At the DFT-r2SCAN level, BaZr2CAs2 (space group No. 123) shows a mass density of 5.83 g/cm3, a formation energy with respect to competing phases of 179 meV/atom, a crystal binding energy relative to isolated atoms of 5.50 eV/atom and a D(E_F) of 0.12 per eV per atom.
According to r2SCAN+rVV10, CsPrF4 (space group No. 166) has a mass density of 4.87 g/cm3 and a formation energy with respect to competing phases of 61 meV/atom.
According to r2SCAN+rVV10, MgHfSe3 (space group No. 148) has a mass density of 6.17 g/cm3, a formation energy with respect to competing phases of 56 meV/atom and a crystal binding energy relative to isolated atoms of 4.78 eV/atom.
At the r2SCAN+rVV10 level, Pt33Te31 (space group R3m) (no spin) shows a mass density of 11.99 g/cm3, a crystal binding energy relative to isolated atoms of 4.70 eV/atom and a D(E_F) of 0.454 per eV per atom.
According to DFT-r2SCAN, Ti10Ge5N18 (space group No. 8) has a mass density of 5.15 g/cm3, a formation energy with respect to competing phases of 73 meV/atom, a crystal binding energy relative to isolated atoms of 5.81 eV/atom and a D(E_F) of 0.15 per eV per atom.
At the r2SCAN+rVV10 level, CaBi2Te4 (space group No. 166) shows a mass density of 6.67 g/cm3 and a crystal binding energy relative to isolated atoms of 3.19 eV/atom.
According to DFT-r2SCAN, YAl26B54 (space group No. 191) has a mass density of 3.27 g/cm3, a formation energy with respect to competing phases of 47 meV/atom, a crystal binding energy relative to isolated atoms of 5.38 eV/atom and a D(E_F) of 0.13 per eV per atom.
According to DFT-r2SCAN, Na9CaZr24N36 (space group Pm) has a mass density of 5.22 g/cm3, a formation energy with respect to competing phases of 35 meV/atom, a crystal binding energy relative to isolated atoms of 6.18 eV/atom and a D(E_F) of 0.22 per eV per atom.